Sc₆GeTe₅ [C2/m, monoclinic], (010)-oriented surface, film 12.2 angstroms in thickness by MACE-MPA-0 (machine-learned potential) -> surface energy 0.5 J/m^2
Zr5C3N2 [R-3m], neutral N vacancy, 40-atom cell, from the pure elements by LDA (remark: doubtful: it includes the strain energy of another functional's geometry) -> defect formation energy 3.9 eV